Computed values

r²SCAN gives indium at the Σ9 (221)[1-10] symmetric tilt grain boundary in fcc copper (on a Cu site at a distance of 2.2 Å from the grain boundary plane, 1 solute atom per 0.77 nm² of boundary) (remark: this method missed its lab check) an impurity segregation energy with respect to the substitutional position in bulk Cu (negative = attractive) of -0.14 eV.